First-principles data

Q: What does r2SCAN give for TiRhAs (space group P-62m)?
A: The partial DOS of Ti 3d states at EF per eV and Ti atom is 0.73, the partial DOS of Rh 4d states at EF per eV and Rh atom is 0.42, the partial DOS of As 4s states at EF per eV and As atom is 0.009 and the partial DOS of As 4p states at EF per eV and As atom is 0.11.

Task: estimate the r2SCAN result for Ti3Ni4 (space group R-3, #148).
Answer: partial DOS of Ti 3d states at EF per eV and Ti atom 0.76 and partial DOS of Ni 3d states at EF per eV and Ni atom 0.36

Task: estimate the r2SCAN result for La3Co3Sn (space group P63/m, #176).
Answer: partial DOS of La 5d states at EF per eV and La atom 0.63, partial DOS of La 4f states at EF per eV and La atom 0.069, partial DOS of Co 3d states at EF per eV and Co atom 0.62, partial DOS of Sn 5s states at EF per eV and Sn atom 0.024 and partial DOS of Sn 5p states at EF per eV and Sn atom 0.47

Task: estimate the r2SCAN result for Mg3Ni4As4 (space group Immm).
Answer: partial DOS of Ni 3d states at EF per eV and Ni atom 0.66, partial DOS of As 4s states at EF per eV and As atom 0.043 and partial DOS of As 4p states at EF per eV and As atom 0.36

Task: estimate the r2SCAN result for AgMn4Se8 (space group F-43m).
Answer: partial DOS of Ag 4d states at EF per eV and Ag atom 0.10, partial DOS of Mn 3d states at EF per eV and Mn atom 0.32 and partial DOS of Se 4p states at EF per eV and Se atom 0.44

Task: estimate the r2SCAN result for Co2HfAl (space group Fm-3m, #225).
Answer: partial DOS of Co 3d states at EF per eV and Co atom 0.22, partial DOS of Hf 5d states at EF per eV and Hf atom 0.20 and partial DOS of Al 3p states at EF per eV and Al atom 0.17

Task: estimate the r2SCAN result for La2Zn5Pb (space group Cmcm, #63).
Answer: partial DOS of La 5d states at EF per eV and La atom 0.92, partial DOS of La 4f states at EF per eV and La atom 0.092, partial DOS of Zn 3d states at EF per eV and Zn atom 0.008, partial DOS of Pb 6s states at EF per eV and Pb atom 0.008 and partial DOS of Pb 6p states at EF per eV and Pb atom 0.24

Task: estimate the r2SCAN result for BaCu5Ga2 (space group Immm, #71).
Answer: partial DOS of Ba 5d states at EF per eV and Ba atom 0.66, partial DOS of Cu 3d states at EF per eV and Cu atom 0.11, partial DOS of Ga 4s states at EF per eV and Ga atom 0.071 and partial DOS of Ga 4p states at EF per eV and Ga atom 0.73

Q: What does r2SCAN give for Ca10Pt7Ge3 (space group P63/mcm, #193)?
A: The partial DOS of Ca 3d states at EF per eV and Ca atom is 0.11, the partial DOS of Pt 5d states at EF per eV and Pt atom is 0.084, the partial DOS of Ge 4s states at EF per eV and Ge atom is 0.010 and the partial DOS of Ge 4p states at EF per eV and Ge atom is 0.28.

Q: What does r2SCAN give for Y2IrGa3 (space group P63/mmc, #194)?
A: The partial DOS of Y 4d states at EF per eV and Y atom is 0.36, the partial DOS of Ir 5d states at EF per eV and Ir atom is 0.23, the partial DOS of Ga 4s states at EF per eV and Ga atom is 0.015 and the partial DOS of Ga 4p states at EF per eV and Ga atom is 0.10.

Q: What does r2SCAN give for La6Ru2Ga (space group C2/m, #12)?
A: The partial DOS of La 5d states at EF per eV and La atom is 0.85, the partial DOS of La 4f states at EF per eV and La atom is 0.11, the partial DOS of Ru 4d states at EF per eV and Ru atom is 0.50, the partial DOS of Ga 4s states at EF per eV and Ga atom is 0.037 and the partial DOS of Ga 4p states at EF per eV and Ga atom is 0.58.

Q: What does r2SCAN give for Zr11Rh4In9 (space group Cmmm, #65)?
A: The partial DOS of Zr 4d states at EF per eV and Zr atom is 0.67, the partial DOS of Rh 4d states at EF per eV and Rh atom is 0.31, the partial DOS of In 5s states at EF per eV and In atom is 0.024 and the partial DOS of In 5p states at EF per eV and In atom is 0.18.

Task: estimate the r2SCAN result for ZrNi2Ge3 (space group I4/mmm, #139).
Answer: partial DOS of Zr 4d states at EF per eV and Zr atom 0.49, partial DOS of Ni 3d states at EF per eV and Ni atom 0.40, partial DOS of Ge 4s states at EF per eV and Ge atom 0.021 and partial DOS of Ge 4p states at EF per eV and Ge atom 0.15

Task: estimate the r2SCAN result for La2AlGe2 (space group C2/c, #15).
Answer: partial DOS of La 5d states at EF per eV and La atom 0.72, partial DOS of La 4f states at EF per eV and La atom 0.066, partial DOS of Al 3p states at EF per eV and Al atom 0.19, partial DOS of Ge 4s states at EF per eV and Ge atom 0.029 and partial DOS of Ge 4p states at EF per eV and Ge atom 0.22

Task: estimate the r2SCAN result for Mn3FeN4 (space group I-42m, #121).
Answer: partial DOS of Mn 3d states at EF per eV and Mn atom 0.24, partial DOS of Fe 3d states at EF per eV and Fe atom 0.22 and partial DOS of N 2p states at EF per eV and N atom 0.14

Q: What does r2SCAN give for Y4RuGa12 (space group Im-3m, #229)?
A: The partial DOS of Y 4d states at EF per eV and Y atom is 0.49, the partial DOS of Ru 4d states at EF per eV and Ru atom is 1.28, the partial DOS of Ga 4s states at EF per eV and Ga atom is 0.053 and the partial DOS of Ga 4p states at EF per eV and Ga atom is 0.27.

Q: What does r2SCAN give for NiCuZnAl (space group P4mm, #99)?
A: The partial DOS of Ni 3d states at EF per eV and Ni atom is 0.48, the partial DOS of Cu 3d states at EF per eV and Cu atom is 0.074, the partial DOS of Zn 3d states at EF per eV and Zn atom is 0.009 and the partial DOS of Al 3p states at EF per eV and Al atom is 0.27.

Q: What does r2SCAN give for La2MnPt6B (space group R-3m, #166)?
A: The partial DOS of La 5d states at EF per eV and La atom is 0.42, the partial DOS of La 4f states at EF per eV and La atom is 0.045, the partial DOS of Mn 3d states at EF per eV and Mn atom is 0.27, the partial DOS of Pt 5d states at EF per eV and Pt atom is 0.14 and the partial DOS of B 2p states at EF per eV and B atom is 0.34.

Q: What does r2SCAN give for Pd5GeSb (space group P4/mmm, #123)?
A: The partial DOS of Pd 4d states at EF per eV and Pd atom is 0.27, the partial DOS of Ge 4s states at EF per eV and Ge atom is 0.093, the partial DOS of Ge 4p states at EF per eV and Ge atom is 0.15, the partial DOS of Sb 5s states at EF per eV and Sb atom is 0.047 and the partial DOS of Sb 5p states at EF per eV and Sb atom is 0.74.

Task: estimate the r2SCAN result for CrFe2Pt9 (space group P4/mmm, #123).
Answer: partial DOS of Cr 3d states at EF per eV and Cr atom 1.13, partial DOS of Fe 3d states at EF per eV and Fe atom 0.60 and partial DOS of Pt 5d states at EF per eV and Pt atom 0.88

Q: What does r2SCAN give for La3Cu3Ga2 (space group Cmcm, #63)?
A: The partial DOS of La 5d states at EF per eV and La atom is 1.17, the partial DOS of La 4f states at EF per eV and La atom is 0.14, the partial DOS of Cu 3d states at EF per eV and Cu atom is 0.16, the partial DOS of Ga 4s states at EF per eV and Ga atom is 0.049 and the partial DOS of Ga 4p states at EF per eV and Ga atom is 1.11.

Q: What does r2SCAN+rVV10 give for Ba2Sn3Bi4 (space group P-1, #2)?
A: The partial DOS of Ba 5d states at EF per eV and Ba atom is 0.23, the partial DOS of Sn 5s states at EF per eV and Sn atom is 0.054, the partial DOS of Sn 5p states at EF per eV and Sn atom is 0.27, the partial DOS of Bi 6s states at EF per eV and Bi atom is 0.028 and the partial DOS of Bi 6p states at EF per eV and Bi atom is 0.65.

Q: What does r2SCAN give for BaTl3 (space group Cmcm)?
A: The partial DOS of Ba 5d states at EF per eV and Ba atom is 0.58, the partial DOS of Tl 6s states at EF per eV and Tl atom is 0.062 and the partial DOS of Tl 6p states at EF per eV and Tl atom is 0.44.

Q: What does r2SCAN give for RhAs4 (space group P21/c, #14)?
A: The partial DOS of Rh 4d states at EF per eV and Rh atom is 0.29, the partial DOS of As 4s states at EF per eV and As atom is 0.037 and the partial DOS of As 4p states at EF per eV and As atom is 0.12.

Q: What does r2SCAN give for Sc3Ir4Si4 (space group Immm, #71)?
A: The partial DOS of Sc 3d states at EF per eV and Sc atom is 0.40, the partial DOS of Ir 5d states at EF per eV and Ir atom is 0.38 and the partial DOS of Si 3p states at EF per eV and Si atom is 0.21.

Task: estimate the r2SCAN result for ScIrPdGa (space group I-4m2).
Answer: partial DOS of Sc 3d states at EF per eV and Sc atom 0.33, partial DOS of Ir 5d states at EF per eV and Ir atom 0.18, partial DOS of Pd 4d states at EF per eV and Pd atom 0.11, partial DOS of Ga 4s states at EF per eV and Ga atom 0.025 and partial DOS of Ga 4p states at EF per eV and Ga atom 0.25

Task: estimate the r2SCAN result for Cu6AgZn12 (space group R-3, #148).
Answer: partial DOS of Cu 3d states at EF per eV and Cu atom 0.060, partial DOS of Ag 4d states at EF per eV and Ag atom 0.032 and partial DOS of Zn 3d states at EF per eV and Zn atom 0.005

Task: estimate the r2SCAN result for SrNi9Zn4 (space group I4/mcm).
Answer: partial DOS of Sr 4d states at EF per eV and Sr atom 0.24, partial DOS of Ni 3d states at EF per eV and Ni atom 0.95 and partial DOS of Zn 3d states at EF per eV and Zn atom 0.013

Task: estimate the r2SCAN result for Ba2MgPt4Sb3 (space group P-4m2, #115).
Answer: partial DOS of Ba 5d states at EF per eV and Ba atom 0.47, partial DOS of Pt 5d states at EF per eV and Pt atom 0.33, partial DOS of Sb 5s states at EF per eV and Sb atom 0.038 and partial DOS of Sb 5p states at EF per eV and Sb atom 0.46

Q: What does r2SCAN give for YTaSi (space group I4/mmm, #139)?
A: The partial DOS of Y 4d states at EF per eV and Y atom is 0.56, the partial DOS of Ta 5d states at EF per eV and Ta atom is 0.73 and the partial DOS of Si 3p states at EF per eV and Si atom is 0.23.

Q: What does r2SCAN give for Sc8CN3S3 (space group R-3m)?
A: The partial DOS of Sc 3d states at EF per eV and Sc atom is 0.63, the partial DOS of C 2p states at EF per eV and C atom is 0.029, the partial DOS of N 2p states at EF per eV and N atom is 0.047 and the partial DOS of S 3p states at EF per eV and S atom is 0.059.

Q: What does r2SCAN give for Y2VMoSi2C (space group Cm, #8)?
A: The partial DOS of Y 4d states at EF per eV and Y atom is 0.51, the partial DOS of V 3d states at EF per eV and V atom is 0.83, the partial DOS of Mo 4d states at EF per eV and Mo atom is 0.55, the partial DOS of Si 3p states at EF per eV and Si atom is 0.093 and the partial DOS of C 2p states at EF per eV and C atom is 0.075.